Simulation summary

## LiInTe2 [P-4m2]
MS2 results
heat of formation: -0.65 eV per atom

## Ruddlesden–Popper K₂NiF₄
DFT (LDA) results
largest local magnetic moment (spin contribution): 1.453 μB
measured: ordered moment = 2 μB (K2NiF4 type, for Ni)

## SnSi₃C₂Ge₂ [Pmm2, No. 25], (100)-plane biaxial strain: -1.2%
PET-MAD-S 1.6 (machine-learned potential) results
remark: doubtful: it relaxed to a cell whose proportions differ from the given one's by over 8%
energy difference ΔE with respect to the unstrained lattice: 3.438 meV per atom
average of the two in-plane principal stresses (tension taken as positive): -2.587 GPa

## WMo2 [Fmmm], +3% uniaxial strain along [001]
DFT-PBE results
density of electronic states g(E) within roughly 0.2 eV on either side of the Fermi level: 0.575 states/eV per atom
average electron speed at the Fermi level: 7.360 10⁵ m/s

## LiCuIBr [P3m1, No. 156]
DFT-PBEsol results
remark: without LO-TO splitting
highest phonon wavenumber at q = 0 (without LO–TO splitting): 304 1/cm

## NaAgClBr [R3m, No. 160], (0001)-plane biaxial strain: +1%
PBE+D3 results
remark: without LO-TO splitting
highest phonon wavenumber at q = 0 (without LO–TO splitting): 169 1/cm

## SiC [P3m1, No. 156], (0001)-plane biaxial strain: +1.5%
GW (G0W0 from PBEsol) results
calculated direct gap Eg,dir: 3.809 eV
measured: unstrained SiC (cubic, F-43m): smallest direct gap = 6.0 eV (300 K)

## Rb2Cu3VF10 [C2/m]
PBE+U results
magnetic moment per atom: 0.25 μB/atom

## GePbCSn [R3m, No. 160]
rev-vdW-DF2 results
density of electronic states g(E) within roughly 0.2 eV on either side of the Fermi level: 0.212 states/eV per atom
average electron speed at the Fermi level: 4.958 10⁵ m/s

## IrPt₇ [Cmmm, No. 65], (001)-plane biaxial strain: -1.5%, cell clamped out of plane
DFT-PBEsol results
calculated E_gap: 0.00 eV

## AuCu₂Co [F4̄3m, No. 216]
SevenNet-l3i5 (machine-learned potential) results
remark: without LO-TO splitting
highest phonon wavenumber at q = 0 (without LO–TO splitting): 181 1/cm

## Pd₂CuBi [P6̄m2, No. 187]
PET-MAD-S 1.6 (machine-learned potential) results
bulk modulus: 108 GPa

## InGaO₃ [R3̄, No. 148], (0001)-plane biaxial strain: +3.6%
HSE06@PBE results
calculated direct gap Eg,dir: 2.512 eV
measured: unstrained InGaO3 (β-Ga2O3 type, C2/m): band gap = 3.3 eV (approximate)

## Li₈PbO₆ [R3̄, No. 148]
DFT-PBEsol results
remark: doubtful
orientationally averaged effective hole mass (harmonic average): 1.708 m₀

## Si, sheet
GFN1-xTB (tight binding) results
in-plane ⟨Y2D⟩: 57.02 N/m

## InGaAlP₃ [Imm2, No. 44], (001)-plane biaxial strain: +2%
DFT-PBEsol results
lowest zone-center optical phonon frequency (negative if imaginary): 75.98 1/cm
mean high-frequency relative permittivity: 10.18
isotropically averaged refractive index n(λ → ∞): 3.191

## YBiV2O8 [I-4]
RPBE results
orientationally averaged effective hole mass (harmonic average): 1.550 m₀

## wurtzite SiGe [P63mc]
revTPSS results
heat of formation: 0.03 eV per atom

## Nb₂ZrN₃ [P2/m, No. 10]
DFT-PBEsol results
cell volume per atom: 10.9 Å³/atom

## NaInB₂C₂ [P3̄m1, No. 164], at a pressure of 6 GPa
DFT (LDA) results
density of electronic states g(E) within roughly 0.2 eV on either side of the Fermi level: 0.212 states/eV per atom

## NbSSe [P3̄m1, No. 164], P3̄m1-type order, 10% pairs of dissimilar atoms
DFT (r2SCAN) results
remark: doubtful: it includes the strain energy of another functional's geometry
configurational energy relative to the ordered P6̄m2 structure containing 30% unlike pairs: -9.140 meV per atom

## CuScSiO₄ [I2₁2₁2₁, No. 24], at a pressure of 3 GPa
DFT-PBEsol results
calculated E_gap: 1.35 eV

## Ga [Cmce, No. 64], at a pressure of 2 GPa
DFT-PBE results
density of electronic states g(E) within roughly 0.2 eV on either side of the Fermi level: 0.208 states/eV per atom
average electron speed at the Fermi level: 7.524 10⁵ m/s

## rock-salt YAs [Fm3̄m, No. 225], -2.25% strain applied along the [001] axis
rSCAN results
lowest zone-center optical phonon frequency (negative if imaginary): 171.6 1/cm